{"compound": "TiZnBaSe4", "space_group": "No. 125", "system": "(100) face, slab thickness = 16.3 Å", "method": "PBEsol", "electron affinity [eV]": 4.18}
{"compound": "Mg3Au", "space_group": "P63cm", "system": "In substituting for Au, 1 in 6", "method": "HSE06", "density of electronic states g(E) within roughly 0.4 eV on either side of the Fermi level [states/eV per atom]": 0.244}
{"compound": "ordered Hf0.25Zr0.5Ti0.25Si2", "space_group": "No. 38", "method": "PBEsol", "density of electronic states g(E) within roughly 0.4 eV on either side of the Fermi level [states/eV per atom]": 0.272}
{"compound": "Ba2PdSe", "space_group": "R-3m", "system": "(11-20) surface, 9.1 Å film", "method": "SevenNet-l3i5 (machine-learned potential)", "specific surface energy [J/m^2]": 0.44}
{"compound": "PtSnHfSe6", "space_group": "No. 8", "system": "nanosheet, 2L", "method": "LDA", "calculated minimum direct band gap [eV]": 1.030}
{"compound": "PuOI", "space_group": "P4/nmm", "system": "sheet, 1 layer", "method": "LDA", "magnetization M [μB/atom]": 1.67}
{"compound": "VZrNb2B3", "space_group": "No. 8", "method": "PET-OMAD-S (machine-learned potential)", "Voigt–Reuss–Hill shear modulus [GPa]": 106.0, "modulus of elasticity (Hill average) [GPa]": 262.4, "highest Gamma-point phonon wavenumber of the calculated cell [cm-1]": 655.2, "mixing energy relative to Nb2V2B3 and Nb2Zr2B3 in the C2/m structure [meV/atom]": 31.72, "Poisson's ratio from the Hill-averaged bulk and shear moduli": 0.238, "longitudinal sound speed in the polycrystalline material [km s⁻¹]": 6.941}
{"compound": "Pd2Ti", "space_group": "No. 139", "system": "(001) face, slab thickness = 12.9 Å", "method": "r²SCAN", "work function Φ [eV]": 4.61}
{"compound": "Ag4Pd5Mg", "space_group": "No. 123", "system": "(110) face, slab thickness = 6.7 Å", "method": "vdW-DF-C09", "calculated E_gap [eV]": 0.00}
{"compound": "NiFe5", "space_group": "No. 12", "system": "(010) face, slab thickness = 14.6 Å", "method": "PBEsol", "remark": "not the ground state; doubtful", "magnetization M [μB/atom]": 0.85}
{"compound": "CaZn3Ge2", "space_group": "C2/m", "system": "(100) surface, 14.4 Å film", "method": "PET-MAD-S 1.6 (machine-learned potential)", "specific surface energy [J/m^2]": 0.89}
{"compound": "GaZn2Au", "space_group": "No. 123", "system": "(110) face, slab thickness = 9.8 Å", "method": "r2SCAN+SOC", "work function Φ [eV]": 4.36}